Simulation summary

At the GGA-PBEsol level, Y3LuNi4Sb4 (space group P-43m) shows a ρ<sub>calc</sub> of 7.912 g/cm³, a nearest-neighbor distance averaged over all atoms of 2.700 Å, a lattice parameter a of 6.250 Å, a mean bond length at the Lu site for 4-fold coordination of 2.686 Å and a mean bond length at the Y site for 4-fold coordination of 2.713 Å.